When BiCu7O12 (Im-3, no. 204) is calculated with r2SCAN+U, the max. atomic moment is 0.86 μ_B and the μ_0M_s is 0.00 T.